Crystal	Theory	Remark	Result
reaction Mo((CH3)3CN)2Cl2* + AlH3* → Mo((CH3)3CN)2Cl* + AlH3Cl* on Mo(110)	rev-vdW-DF2	a lower path, on which other bonds change too, may exist; the barrier may be far too high, as the path may not begin at the reactant's lowest pose	stretched Mo-Cl bond length in the TS geometry (bond breaking) 3.09 angstrom; chlorine-aluminum distance in the activated complex (bond being formed) 2.62 angstrom; TS imaginary mode frequency with a frozen slab (absolute value) 105 cm^-1; net charge on the adsorbate at the saddle point (Bader partitioning) -2.10 e; E_ZPE(TS) − E_ZPE(IS) -0.02 eV
the reaction MoCl5* → MoCl4* + Cl* on Si-terminated hexagonal MoSi2(10-11)	rev-vdW-DF2	the surface itself rearranges; it probably has a faster way to split	stretched Mo-Cl bond length in the TS geometry (bond breaking) 3.23 angstrom; TS imaginary mode frequency with a frozen slab (absolute value) 98 cm^-1; net charge on the adsorbate at the saddle point (Bader partitioning) -1.79 e; E_ZPE(TS) − E_ZPE(IS) -0.02 eV